Simulation summary

| Crystal | Symmetry | System | Theory | Remark | Result |
|---|---|---|---|---|---|
| 4H-SiC | - | niobium on the silicon site, 4H polytype, charge 0, spin 1/2, on the quasi-cubic site of Si, about C1 symmetry, nucleus: Nb with 4 C at 2.02 to 2.12 Å, part of the defect and with the most spin | HSE06 | not checked against measurements; not fully relaxed | ⁹³Nb quadrupolar coupling constant (CQ) -55.3 MHz; asymmetry parameter η 0.61 |
| monoclinic HfO2 | P21/c | Al on Hf's site next to Nb on Hf's site, charge +1, spin 1/2, about C1 symmetry, nucleus: Nb with 7 O at 1.94 to 2.27 Å, part of the defect, 4.04 Å from the atom with the most spin | HSE06 | not checked against measurements; a lower, rearranged state exists | ⁹³Nb quadrupolar coupling constant (CQ) -84.7 MHz; asymmetry parameter η 0.72 |
| m-ZrO2 | - | yttrium–niobium complex (Y(Zr)–Nb(Zr)), charge -1, spin 1/2, about C1 symmetry, nucleus: Nb with 7 O at 2.01 to 2.28 Å, part of the defect and with the most spin | r²SCAN on HSE06 geometries | not checked against measurements; the sign means little, as η is near 1 | ⁹³Nb quadrupolar coupling constant (CQ) -106 MHz |